Task: estimate the rev-vdW-DF2 result for SiHF on Mo(111) (remark: this method missed its lab check; some starts fell apart, so it may be short-lived).
Answer: reaction energy to form it from the gases HF, SiH<sub>4</sub> and H<sub>2</sub> -3.16 eV

Q: What does r2SCAN+rVV10//rev-vdW-DF2 give for SiH<sub>2</sub> on Ru(10-11) (remark: the same calculation in rev-vdW-DF2 missed its lab check; some starts fell apart, so it may be short-lived)?
A: The energy of formation from SiH<sub>4</sub>(g) and H<sub>2</sub>(g) is -2.47 eV.

Task: estimate the HISS result for N on O's site in amorphous InGaZnO4 (at an O site originally bonded to In at 2.06 Å, Zn at 2.16 Å, In at 2.21 Å, In at 2.24 Å, Fermi level at the conduction band minimum, against ½N2 and ½O2) (remark: a learned potential made the glass; not checked against measurements, and a related check on crystals missed; one site in one model; includes a lasting rearrangement of the glass).
Answer: charged-state formation energy (q = -1) 3.60 eV